Formula; Functional; Intra-adsorbate C–C bond length [Å]
CH3CH2CH3/NiAl(100) (Al-terminated); rev-vdW-DF2; 1.52